Simulation summary

6-coordinate surface site on α-AlF3(01-12), ligand transfer F* + BCl3 → Cl* + BFCl2, which hands Cl to a top Al atom (originally bonded to 6 F), A = 1.92 nm² per surface cell by rev-vdW-DF2//r2SCAN+rVV10 (remark: r2SCAN+rVV10 missed its lab check on barriers; a lower path may exist; a more strongly bound state lies off this path) => overall barrier (largest rise from any state to a later one, desorption included) 0.78 eV
MoSi2 (I4/mmm), interstitial Si, in an open site, not as a dumbbell, lowest such form found by RPBE + dilute-defect thermodynamics with r2SCAN vibrations (remark: not checked against measurements; may not be converged with the cell's size) => log10 of the equilibrium concentration per lattice site at 400 °C (stoichiometric crystal) -34.0, log10 of the equilibrium concentration per lattice site at 400 °C (0.2 at.% excess Mo) -43.7, log10 of the equilibrium concentration per lattice site at 400 °C (0.2 at.% excess Si) -27.6
(Zn, Zr)-codoped w-GaN with Zn on 8.33% and Zr on 8.33% of cation sites, (0001)-oriented film at +2% epitaxial strain, biaxial, one Ga40Zn4Zr4N48 special quasirandom structure, uniform switching through the hexagonal layered (h-BN-type) phase by HSE06 on r2SCAN+rVV10 geometries => calculated band gap (at the transition state) 2.60 eV
α-cristobalite SiO2(101) with 4.9 single silanols per nm², C atom (in a molecule with no bond to the surface; bonded to 3 H and C; one of 4 alike) of intact adsorbed Pd(acac)2, coverage 0.61 per nm² by HSE06 ΔSCF on r2SCAN+rVV10 geometries (remark: not checked against measurements) => core-level C 1s binding-energy shift (relative to C bonded to 3 H and C in gaseous Pd(acac)2) 0.15 eV
Al3Sc (Pm-3m), Ru randomly substituted for Al, concentration 4% on the aluminum sublattice, 2.9 per 100 sites overall, frozen ions, orientationally averaged by r2SCAN + Kubo-Greenwood on PBEsol geometries => residual resistivity 65.1 μΩ cm, residual resistivity per defect concentration 23 μΩ cm per % of sites
gaseous CuCp(C2H4), name: (cyclopentadienyl)(ethylene)copper by G0W0@ωB97X-D3(BJ)//ωB97X-D3(BJ) (remark: not checked against measurements) => binding energy of occupied level 13 (counted from the highest, with levels of like energy grouped) 17.0 eV, binding energy of occupied level 14 (counted from the highest, with levels of like energy grouped) 17.4 eV, binding energy of occupied level 15 (counted from the highest, with levels of like energy grouped) 20.0 eV, binding energy of occupied level 16 (counted from the highest, with levels of like energy grouped) 21.9 eV, binding energy of occupied level 17 (counted from the highest, with levels of like energy grouped) 25.0 eV, binding energy of occupied level 18 (counted from the highest, with levels of like energy grouped) 26.4 eV
amorphous In-Ga-Zn-O (In:Ga:Zn = 5:1:6), Zn atom (bonded to 5 O at 1.99 to 2.27 Å) (the lower in coupling of 2 such), melt-quench model no. 6, without defects by HSE06 on r2SCAN geometries (remark: such values missed their lab check; a learned potential made the glass) => quadrupole coupling C_Q of ⁶⁷Zn 13.0 MHz
antipolar ZrO2 (orthorhombic, Pbca, No. 61) with site occupancies of 6.25% Al (cation) and 3.12% H (anion), unstressed, disorder represented by a single Zr30Al2O62H2 quasirandom cell by r2SCAN+rVV10 (remark: not checked against measurements) => energy relative to the polar Pca21 phase 5.8 meV per formula unit
MoO2Br2 adsorbed on Mo(321) precovered with 6.3 Br per nm², 1.11 nm² cell by rev-vdW-DF2 (remark: this method missed its lab check on clean surfaces; the layer rearranges into a higher form than its reference, and a lower one may exist; an adsorbed state may be short-lived; it may split as it lands) => change in adsorption energy from the clean surface (positive if weaker) 2.89 eV
GaAs, tin substituting for arsenic (SnAs), charge 0, spin 1/2, about C1 symmetry, nucleus: As with 4 Ga at 2.45 to 2.47 Å, 4.05 Å from the atom with the most spin by DD-PBE0 on HSE06 geometries (remark: probably depends on the cell's size; sensitive to the k-mesh; the isotropic part lacks core polarization) => isotropic ⁷⁵As hyperfine coupling a 10.5 MHz, axial ⁷⁵As hyperfine coupling b (A∥ = a + 2b) 19.3 MHz
α-Al2O3(0001) hydroxylated to 15.3 bridging OH per nm², one impact of a neutral 25 eV Ar atom, incidence along the normal, b = 1.63 Å to H at height 0.8 Å above the top and b = 1.67 Å to H at height 0.8 Å above the top, aimed 0.1 Å from the highest Al atom, slab at 0 K, depths referenced to the host's highest atom, positive below, negative above by r2SCAN molecular dynamics (remark: one trajectory, not a mean) => distance from the projectile to its nearest atom (at 1.2 fs) 2.96 Å, distance from the projectile to its nearest atom (at 7.1 fs) 2.44 Å, distance from the projectile to its nearest atom (at 13 fs) 2.03 Å, distance from the projectile to its nearest atom (at 19 fs) 1.90 Å, distance from the projectile to its nearest atom (at 27 fs) 1.72 Å, distance from the projectile to its nearest atom (at 30 fs) 1.64 Å
Ni-for-Co substitution at the coincidence-site-lattice interface of CoSi2(111) (Si-terminated) and β-Si3N4(0001), substituting at the Co site of greatest compression, areal density one solute per 0.49 nm², 4:1 cell matching, rotation angle 0°, Si3N4 in-plane strains of -1.2% and -1.2% by r2SCAN (remark: not checked against measurements; an idealized interface, with no sites tried inside the Si3N4; depends on the coverage, as the cell is narrow) => segregation energy from a substitutional site in bulk CoSi2 (negative if bound) 0.18 eV